HSE06 + SOC predicts that hole carriers in ZrNiGe (zirconium nickel germanide) in Pnma, #62 has a max. power factor/τ (T = 300 K) of 5.0 ×10¹⁰ W/(m K² s), a max. power factor/τ (T = 600 K) of 7.6 ×10¹⁰ W/(m K² s) and a max. power factor/τ (T = 900 K) of 4.4 ×10¹⁰ W/(m K² s).